DFT results

Al₂InGaO₆ (#146) by PBE (remark: doubtful: it includes the strain energy of another functional's geometry) => mixing enthalpy with respect to R3c AlGaO₃ and R3c AlInO₃ 15.36 meV atom⁻¹